Computed values

PBEsol ΔSCF on r2SCAN+rVV10 geometries run on hydroxylated monoclinic ZrO2(001), with 7.5 bridging OH per nm², C atom (in C3H9Si; bonded to 3 H and Si; one of 3 alike) of the adsorbed product of the step O-H* + SiMe3(NMe2) → O-SiMe3* + HNMe2, coverage 0.93 per nm² (remark: not checked against measurements; the product may have lower forms) finished: core-level C 1s binding-energy shift (relative to C bonded to 3 H and Si in gaseous SiMe3(NMe2)) = -0.81 eV
GGA-PBEsol run on magnesium at the coincidence-lattice interface of iridium (111) with the (0001) face of β-phase Si3N4, one solute atom per 1.60 nm², with Si3N4 strained 3.2% and 3.2% to fit a 25:3 surface-cell match at 30° rotation (remark: the same calculation in r2SCAN missed its lab check; an idealized interface, with no sites tried inside the Si3N4; the fracture surfaces are metastable; includes a transfer of charge that parted faces wouldn't have) finished: Rice-Wang change in the work of separation per solute atom (negative if embrittling) (solute on the Si3N4 fracture surface) = 0.75 eV
r2SCAN molecular dynamics run on monolayer of MoS2 with S replaced by Cl at 1.4 per nm², recoil ejection of MoCl from the surface, 15.32 eV recoil along the outward surface normal applied to MoCl as a unit, bridging ligands included, 5 Mo-S and 2 Cl-Mo surface bonds, Mo 1.77 Å beneath the topmost atom, 1.40 nm² supercell, T = 0 K, single MD trajectory finished: largest displacement in the slab (as the MoCl comes clear) = 2.65 Å
HSE06 ΔSCF on r2SCAN geometries run on amorphous Ga-Zn-O with Ga:Zn = 5:1, Ga atom (with a share of the trapped electrons; neighbours O at 1.87, 1.99 and 2.01 Å; nearest metal Ga at 2.53 Å; 1.18 Å from the defect) at an O vacancy with one H 2.0 Å away (charge -1; as H on metal; the missing O was bonded to 3 Ga; the metals nearest to the vacant site are Ga at 1.2 Å, Ga at 1.5 Å, Ga at 2.9 Å, Ga at 3.3 Å and Ga at 3.5 Å) (remark: not checked against measurements; a learned potential made the glass; metals trap two of the electrons; includes a lasting rearrangement of the glass; without the cell's charged background, about 0.2 eV higher per unit of positive charge) finished: core-level Ga 2p binding-energy shift (relative to its element's mean in the defect-free film) = -0.31 eV
DD-PBE0 on HSE06 geometries run on cubic diamond (carbon), germanium–oxygen defect pair (Ge_C–O_C), charge +1, spin 1/2, about Cs symmetry, nucleus: C with 4 C at 1.53 to 1.55 Å, 2.33 Å from the atom with the most spin finished: isotropic ¹³C hyperfine coupling a = 28.2 MHz, axial ¹³C hyperfine coupling b (A∥ = a + 2b) = 3.65 MHz, net spin on the atom (in its Voronoi cell) = 0.030 electrons
HSE run on monoclinic hafnium(IV) oxide (P2_1/c, No. 14), niobium–sulfur defect pair (Nb_Hf–S_O), charge 0, spin 1/2, on the O site with 3 Hf at a mean 2.08 Å, about C1 symmetry, nucleus: Nb with 6 O at 2.09 to 2.23 Å and 1 S at 2.31 Å, part of the defect and with the most spin finished: net spin on the atom (in its Voronoi cell) = 0.750 electrons, net s spin on the atom (in its PAW sphere) = 0.006 electrons, net p spin on the atom (in its PAW sphere) = 0.007 electrons, net d spin on the atom (in its PAW sphere) = 0.722 electrons
rev-vdW-DF2 run on transition state for diffusion of B into the Al-terminated γ-TiAl(110) surface, indices of the four-atom cell, 1.5 B atoms/nm², between its most stable site on the surface and that up to 2.15 Å deep finished: height of B above the clean surface's top atoms = -1.92 Å, distance from B to the nearest Al = 2.01 Å, distance from B to the nearest Ti = 2.02 Å, Bader charge of B = -2.35 e
TASK on r2SCAN+rVV10 geometries run on hexagonal 2H-WSe2 (P63/mmc) with W sites 3.12% occupied by Re (5.0×10²⁰ dopants/cm³), bulk layered crystal, periodic neutral dopants, undoped r2SCAN+rVV10 lattice, site symmetry mm2, no SOC (remark: not checked against measurements; another form is close in energy, and other methods may prefer it) finished: magnetic moment per dopant = 1 μB, magnetic moment on Re = 0.53 μB, magnetic moment on Re's neighbors = 0.04 μB
r2SCAN+rVV10 run on (100) surface of Si0.5Ge0.5 whose dimers each carry OH on silicon and H on germanium, on alternate sides of the row, etch step (*GeH)(*Si)2Si(OH) + H2O(g) + H2O(g) → (*Si)2Si(OH)2 + *GeH2 + H2O(g) (H2O breaking the Si-Ge dimer bond, with a second H2O as the proton's relay), scission of the 2.47 Å bond at the Si center initially coordinated by one O (1.66 Å), two Si (2.35, 2.36 Å) and one Ge (2.47 Å), 1.22 nm² cell (remark: one random arrangement of the alloy) finished: Si-O distance at the transition state (a bond that the reaction forms) = 1.78 Å, O-H distance at the transition state (a bond that the reaction forms) = 1.33 Å, Ge-H distance at the transition state (a bond that the reaction forms) = 2.53 Å, O-H distance at the transition state (a bond that the reaction breaks, shorter of two) = 0.98 Å, O-H distance at the transition state (a bond that the reaction breaks, longer of two) = 1.12 Å, Si-Ge distance at the transition state (a bond that the reaction breaks) = 3.59 Å
r2SCAN+rVV10 run on short-circuited Mo(110)/Hf0.5Zr0.5O2(001)/Mo(110) capacitor with a polar Pca2_1 film, 8 cation planes thick, ordered alloy, bcc Mo strained to fit the film, single domain, polarization counted from cubic fluorite, with In in place of all the outermost cations and 1/2 O removed for each outermost cation at its top interface, polarized away from the top interface, at the interface that the polarization points toward (remark: not checked against measurements; an interface reacted; the film reconstructed here) finished: distance from the film's outermost cations to the electrode's first plane = 2.65 Å, buckling of the electrode's first plane = 0.30 Å, Bader charge of the nearer half of the electrode = 0.89 e/nm², mean Bader charge of the film's outermost O = -1.26 e, greatest height of the film's O beyond its outermost cations = 1.13 Å
r2SCAN+rVV10//rev-vdW-DF2 run on *MoCl4 → *MoCl3 + *Cl on CO*-precovered Mo(321), 7.2 CO* nm⁻², in-plane cell area 1.11 nm² (remark: the same calculation in rev-vdW-DF2 missed its lab check on clean surfaces' barriers; the layer rearranges into a higher form than its reference, and a lower one may exist; only an estimate, as no saddle converged; further bonds break past the saddle) finished: activation barrier from the adsorbed reactant = 0.79 eV, energy of the transition state relative to the gas-phase reactant = -3.01 eV, energy of the transition state less that on the clean surface, both relative to the gas = 3.15 eV
RPBE run on chromium at the coincidence-lattice interface of copper (111) with the nitrogen-terminated (111) face of TiN, one solute atom per 0.66 nm², with TiN strained -2.4% and -2.4% to fit a 4:3 surface-cell match at 30° rotation (remark: not checked against measurements; an idealized interface, with no sites tried inside the TiN; the two sides sheared, so it depends on the coverage) finished: segregation energy from a substitutional site in bulk Cu (negative if bound) (most stable site) = -1.30 eV
PBE0-D3(BJ)/SMD//B3LYP-D4 with no outer waters and a literature proton hydration energy run on ionization equilibrium [Ru(C3H3O4)(H2O)4]⁺ ⇌ H⁺ + [Ru(C3H2O4)(H2O)4] in aqueous media, ligand, in any protonation state: malonate (remark: the same calculation in ωB97M-V/SMD missed its lab check; the method's mean absolute error on like measurements is 4.1 log units) finished: pKa at 25 °C = 2.4
r²SCAN run on N/F anion-codoped Pca21 Hf0.5Zr0.5O2, N on 1.56% and F on 1.56% of the anion sublattice, no applied stress, one quasirandom Hf16Zr16O62NF supercell, lowest-energy route found for polarity inversion of 32 f.u., path unconstrained (remark: not checked against measurements) finished: switching barrier = 59.8 meV per formula unit
r²SCAN run on Ti5Si3 (P63/mcm), B trapped at a vacancy of Si, B next to 9 Ti finished: shortest B-Ti distance = 2.39 Å, distance of B from the nearest ideal Si site (a vacated one) = 0.10 Å
LAK with a full core hole on r2SCAN geometries run on amorphous In-Ga-Zn oxide (In:Ga:Zn = 2:1:3), O atom (neighbours Zn at 2.04 Å (which has 4 O), Ga at 2.06 Å (5 O), In at 2.08 Å (6 O), Zn at 2.13 Å (5 O)), defect-free, quenched sample 6, 1 eV broadening, energy scale calibrated to ZnO's measured peak (remark: not checked against measurements; a learned potential made the glass) finished: peak cross-section of the O K-edge absorption (1st of 2 peaks) = 0.96 Mb, peak cross-section of the O K-edge absorption (2nd of 2 peaks) = 0.92 Mb
HSE06 on r2SCAN geometries run on amorphous In-Zn-O with In:Zn = 5:1, O atom (bonded to 3 In and 1 Zn; 3.98 Å from the defect) at interstitial H (charge -1; as a hydroxyl; nearest metals Zn at 2.3 Å, Zn at 2.6 Å, In at 2.7 Å, In at 2.7 Å and In at 3.0 Å) (remark: such values missed their lab check; a learned potential made the glass; it may ionize in a larger cell; metals trap two of the electrons, and in HSE06 such forms are almost never as stable as charge +1; includes a lasting rearrangement of the glass) finished: quadrupole coupling C_Q of ¹⁷O = 2.25 MHz
r²SCAN run on additional phosphorus atom in the amorphous Ru50Ta50 matrix, optimized from starting points in the largest free-volume pockets, avg. over sites (remark: this method missed its lab check; a learned potential made the glass; single hops understate the barrier to diffusion) finished: barrier of the easiest single hop = 1.13 eV
r2SCAN molecular dynamics run on initially bare amorphous InGaZnO4, with O replaced by 2 F at 7.7 per nm², recoil ejection of InF from the surface, kick along the outward normal to the group InF as a whole with ligands that it shared with its neighbours, which has 2 In-O, 3 In-F and 1 F-Zn bonds to the surface and whose In lies 1.78 Å below the highest atom, 1.16 nm² cell at 0 K, one trajectory after a recoil of 9.486 eV, the departing fragment being the kicked atoms with any ligands that hung on them, less any that have broken away (remark: may be off, as the trajectory didn't conserve energy well; a learned potential made the glass) finished: rise of the departing fragment (at 15.22 fs) = 0.55 Å, rise of the departing fragment (at 31.8 fs) = 1.08 Å, rise of the departing fragment (at 48.55 fs) = 1.55 Å, rise of the departing fragment (at 66.69 fs) = 2.01 Å, rise of the departing fragment (at 90.94 fs) = 2.52 Å, rise of the departing fragment (at 121.6 fs) = 3.01 Å
HSE run on S on N's site with added H near the interface of Al2O3 on GaN(0001), 4.1 Å into the GaN from interface 1, the Ga face, (0001), of GaN against Al2O3 (remark: one site in one model; shallow levels aren't counted; its depth differs with its charge) finished: stable charge with the Fermi level at the VBM of GaN = 2 e, stable charge with the Fermi level at the CBM of GaN = 0.00 e
r²SCAN run on amorphous In-Ga-O with In:Ga = 1:5, O atom (bonded to 3 Ga at 1.85 to 1.90 Å), pristine structure from quench run 5 (remark: such values missed their lab check; a learned potential made the glass) finished: quadrupole coupling C_Q of ¹⁷O = 4.10 MHz, field-gradient asymmetry η = 0.51
LDA run on C-substituted perovskite SrHfO3 (1 C on Hf sites per 8 formula units), stress-free, space group P1, pseudocubic axes a ≤ b ≤ c (remark: not checked against measurements) finished: lattice constant a = 4.022 Å, lattice constant b = 4.024 Å, lattice constant c = 4.041 Å, volume per formula unit = 65.39 Å³, mean bond angle at the anions that join octahedra = 153.9 degrees, largest deviation of a cell angle from 90° = 1.1 degrees
HSE run on bixbyite diindium trioxide, tin–oxygen defect pair (Sn_In–O_i), lowest-energy structure taken separately for each charge (remark: the pair may not be bound; the supercell may bias an open shell's anisotropy; not checked against measurements) finished: transition level above the valence band top at a hydrostatic volume change of -1.5% (+2/+1) = 0.365 eV, transition level above the valence band top at a hydrostatic volume change of +1.5% (+2/+1) = 0.462 eV, transition level above the valence band top at -2% biaxial strain in the (001) plane in the most favourable orientation (+2/+1) = 0.335 eV, transition level above the valence band top at +2% biaxial strain in the (001) plane in the most favourable orientation (+2/+1) = 0.463 eV, transition level above the valence band top at -1% strain under uniaxial stress along [110] in the most favourable orientation (+2/+1) = 0.406 eV, transition level above the valence band top at +1% strain under uniaxial stress along [110] in the most favourable orientation (+2/+1) = 0.432 eV
HSE run on interstitial H near the interfaces of Hf0.5Zr0.5O2 over SiO2 on Si(001), 0.7 Å into the amorphous SiO2 from interface 2, the first interface of SiO2 with Hf0.5Zr0.5O2, bonded to 1 O at charge +1, bonded to 1 Hf at charge -1, Fermi level at the VBM of Si, against H2 molecules (remark: one site in one model; the H stays a proton, with its electrons on the stack's own atoms; not checked against measurements) finished: formation energy (charge 0) = 2.14 eV